Computed values

Within optB88-vdW//rev-vdW-DF2, the reaction 4 Zn(C2H5)2(g) + MoI4(g) → Mo(s) + 4 Zn(C2H5)I(g) + 4 C2H4(g) + 2 H2(g) (remark: this method missed its lab check, putting depositions too far uphill) is found to have a reaction energy without zero-point or thermal corrections of -0.20 eV, a Gibbs free energy of reaction at 200 °C and 1 bar partial pressure of each gas of -3.96 eV, a Gibbs free energy of reaction at 300 °C and 1 bar partial pressure of each gas of -4.62 eV and a Gibbs free energy of reaction at 400 °C and 1 bar partial pressure of each gas of -5.28 eV.
Within rev-vdW-DF2, the reaction Ru(tmm)(CO)3(g) + 1/4 chd(g) → Ru(s) + 2/3 C6H6(g) + CH3CCH(g) + 3/2 CO2(g) (chd: 1,3-cyclohexadiene, tmm: trimethylenemethane) (remark: this method missed its lab check, putting depositions too far uphill) is found to have a reaction energy without zero-point or thermal corrections of 0.14 eV, a Gibbs free energy of reaction at 200 °C and 1 bar partial pressure of each gas of -1.13 eV, a Gibbs free energy of reaction at 300 °C and 1 bar partial pressure of each gas of -1.38 eV and a Gibbs free energy of reaction at 400 °C and 1 bar partial pressure of each gas of -1.62 eV.